First-principles data

[DFT-r2SCAN] monoclinic La4CoBi [C2/m]: calculated band gap with spin-orbit coupling = 0.00 eV
[DFT-r2SCAN] monoclinic Pd8Au2In [C2/m]: calculated band gap with spin-orbit coupling = 0.00 eV
[DFT-r2SCAN] orthorhombic MnIr4Ga3 [Pmmm]: calculated band gap with spin-orbit coupling = 0.00 eV
[DFT-r2SCAN] cubic ZrTaNbIr [F-43m]: calculated band gap with spin-orbit coupling = 0.00 eV
[DFT-r2SCAN] tetragonal Bi16O25 [I-42m]: calculated band gap with spin-orbit coupling = 0.22 eV
[DFT-r2SCAN] ZrWAl [R-3m]: calculated band gap with spin-orbit coupling = 0.00 eV
[DFT-r2SCAN] hexagonal LaPtCu [P-6m2]: calculated band gap with spin-orbit coupling = 0.00 eV
[DFT-r2SCAN] tetragonal ReMnIr6 [P4/mmm]: calculated band gap with spin-orbit coupling = 0.00 eV
[DFT-r2SCAN] orthorhombic CoZnSn [Cmcm]: calculated band gap with spin-orbit coupling = 0.00 eV
[DFT-r2SCAN] orthorhombic Sr2Rh4PtB4 [Fmmm]: calculated band gap with spin-orbit coupling = 0.00 eV
[DFT-r2SCAN] monoclinic Ta3Nb6Pt [P21/m]: calculated band gap with spin-orbit coupling = 0.00 eV
[DFT-r2SCAN] PtAg2Au [C2/m]: calculated band gap with spin-orbit coupling = 0.00 eV